When a free-standing (101) slab of tetragonal (P42/nmc) Hf<sub>0.5</sub>Zr<sub>0.5</sub>O<sub>2</sub> with 6 cation layers (indexed on a 3.6 × 3.6 × 5.2 Å cell, Hf and Zr in alternate planes, with 2 H2O taken up on each face, doped with 1 Sr for Hf and 1 O vacancy per 45 Å² cell, dopants in the second cation layer at the face with the higher vacuum level before doping) is calculated with one-shot HSE06 on r²SCAN+rVV10 orbitals and geometries (remark: the same calculation in r2SCAN+rVV10 missed its lab check; includes a lasting rearrangement of the host), the ΔE<sub>seg</sub> from the slab center, negative if favorable is -0.364 eV per Sr.